Mn2NbTa [P4/mmm] by PBEsol with spin–orbit coupling => electron–phonon mass-enhancement parameter λ 0.14, relative contribution of the three lowest phonon branches to λ 23 %, Tc 0.00 K, anisotropic Tc 0.00 K, phonon-enhanced Sommerfeld coefficient 3.1 mJ/(K² mol of formula units), DOS at EF summed over both spin channels 0.29 per eV per atom
CaIrO6Sc [P-31c] by DFT (r2SCAN) (remark: may be too low, without LO-TO splitting) => upper limit of the phonon spectrum 735 cm^-1
LaO7YZr2 [Imma], electron carriers by r2SCAN with spin–orbit coupling => maximum S²σ/τ at 300 K 3.5 ×10¹⁰ W/(m K² s), maximum S²σ/τ at 600 K 8.8 ×10¹⁰ W/(m K² s), maximum S²σ/τ at 900 K 13 ×10¹⁰ W/(m K² s)
β-V2O5 [P21/m] by r2SCAN+rVV10 => mean vibrational wavenumber of the V sublattice 354 cm^-1, mean vibrational wavenumber of the O sublattice 454 cm^-1
Sr2NiCuSb2 [P-6m2] by PBEsol with spin–orbit coupling => intraband plasma frequency Ωp 3.1 eV, square root of the mean-square Fermi velocity 0.46 ×10⁶ m/s, DOS at EF summed over both spin channels 0.45 per eV per atom, electron–phonon mass-enhancement parameter λ 0.20, transport electron-phonon coupling constant 0.21, phonon energy ħω where cumulative λtr(ω) reaches λtr/2 12 meV
HfS5Sc2 [Cmcm], electron carriers by HSE06 with spin–orbit coupling => Seebeck coefficient α for a doping density of 1e+18/cm³ at 600 K -646 μV/K, Seebeck coefficient α for a doping density of 1e+19/cm³ at 600 K -448 μV/K, Seebeck coefficient α for a doping density of 1e+20/cm³ at 600 K -262 μV/K, Seebeck coefficient α for a doping density of 1e+21/cm³ at 600 K -133 μV/K
BaGe [Cmcm] by DFT (r2SCAN) => critical temperature Tc (Coulomb pseudopotential μ* = 0.10) 0.00 K, critical temperature Tc (Coulomb pseudopotential μ* = 0.16) 0.00 K
AsInSr [Pnma], electron carriers by HSE06 with spin–orbit coupling => maximum S²σ/τ at 300 K 4.0 ×10¹⁰ W/(m K² s), maximum S²σ/τ at 600 K 13 ×10¹⁰ W/(m K² s), maximum S²σ/τ at 900 K 21 ×10¹⁰ W/(m K² s)